First-principles data

Ca$_{3}$NaN (space group P6$_{3}$/mmc); PBEsol with the coupling to phonons; Sommerfeld constant γ 7.28 mJ/(mol K²)
BeCu (space group Cmcm); PBEsol with the coupling to phonons; Sommerfeld constant γ 1.52 mJ/(mol K²)
CdCu$_{2}$La$_{2}$ (space group P4/mbm); PBEsol with the coupling to phonons; Sommerfeld constant γ 18.15 mJ/(mol K²)
NbTa$_{2}$ (space group Cmme); PBEsol with the coupling to phonons; Sommerfeld constant γ 19.17 mJ/(mol K²)
CuMgLa (space group P-62m); PBEsol with the coupling to phonons; Sommerfeld constant γ 12.20 mJ/(mol K²)
InNbTi$_{2}$ (space group Fm-3m); PBEsol with the coupling to phonons; Sommerfeld constant γ 11.26 mJ/(mol K²)
In$_{2}$ZrLi (space group P4/mmm); PBEsol with the coupling to phonons; Sommerfeld constant γ 8.27 mJ/(mol K²)
fluorite-type ScH$_{2}$; PBEsol with the coupling to phonons; Sommerfeld constant γ 2.05 mJ/(mol K²)
Be$_{2}$CuIr (space group Fm-3m); PBEsol with the coupling to phonons; Sommerfeld constant γ 3.49 mJ/(mol K²)
Au$_{2}$Pd (space group Cmcm); PBEsol with the coupling to phonons; Sommerfeld constant γ 2.39 mJ/(mol K²)
Be$_{2}$Zr (space group P6$_{3}$/mmc); PBEsol with the coupling to phonons; Sommerfeld constant γ 2.33 mJ/(mol K²)
AlGaLi (space group Cmmm); PBEsol with the coupling to phonons; Sommerfeld constant γ 3.21 mJ/(mol K²)
InY$_{3}$O (space group Pm-3m); PBEsol with the coupling to phonons; Sommerfeld constant γ 8.26 mJ/(mol K²)
GaPdSi (space group F-43m); PBEsol with the coupling to phonons; Sommerfeld constant γ 3.38 mJ/(mol K²)
Bi$_{2}$Th (space group P4/nmm); PBEsol with the coupling to phonons; Sommerfeld constant γ 3.43 mJ/(mol K²)
ThLa$_{4}$ (space group I4/m); PBEsol with the coupling to phonons; Sommerfeld constant γ 54.80 mJ/(mol K²)
AlTi$_{3}$ (space group P6$_{3}$/mmc); PBEsol with the coupling to phonons; Sommerfeld constant γ 5.46 mJ/(mol K²)
AlTi$_{3}$H (space group Pm-3m); PBEsol with the coupling to phonons; Sommerfeld constant γ 17.12 mJ/(mol K²)
Ni$_{6}$SbTe$_{2}$ (space group I4mm); PBEsol with the coupling to phonons; Sommerfeld constant γ 18.41 mJ/(mol K²)
AuCu3-type YSn3 (space group Pm-3m); PBEsol with the coupling to phonons; Sommerfeld constant γ 10.38 mJ/(mol K²)
SrCuSn2Ge (space group I4mm); PBEsol with the coupling to phonons; Sommerfeld constant γ 3.68 mJ/(mol K²)
AgCuBa (space group P-6m2); PBEsol with the coupling to phonons; Sommerfeld constant γ 3.58 mJ/(mol K²)
AcLaTe (space group I4/mmm); PBEsol with the coupling to phonons; Sommerfeld constant γ 14.26 mJ/(mol K²)
Ba2RhH4 (space group I4/mmm); PBEsol with the coupling to phonons; Sommerfeld constant γ 6.26 mJ/(mol K²)
SnNb$_{2}$Ta (space group P4$_{2}$/mmc); PBEsol with the coupling to phonons; Sommerfeld constant γ 27.86 mJ/(mol K²)
PdSrH$_{2}$ (space group P4/mmm); PBEsol with the coupling to phonons; Sommerfeld constant γ 3.19 mJ/(mol K²)
InLi (space group Pm-3m); PBEsol with the coupling to phonons; Sommerfeld constant γ 2.27 mJ/(mol K²)
CoLiSi (space group P4/nmm); PBEsol with the coupling to phonons; Sommerfeld constant γ 2.15 mJ/(mol K²)
AlAg$_{4}$PtO$_{2}$ (space group P-3m1); PBEsol with the coupling to phonons; Sommerfeld constant γ 4.48 mJ/(mol K²)
D022 Ga$_{3}$Nb; PBEsol with the coupling to phonons; Sommerfeld constant γ 1.92 mJ/(mol K²)
AuCu3-type Pt$_{3}$Y; PBEsol with the coupling to phonons; Sommerfeld constant γ 10.09 mJ/(mol K²)
MnP-type WP (space group Pnma); PBEsol with the coupling to phonons; Sommerfeld constant γ 2.71 mJ/(mol K²)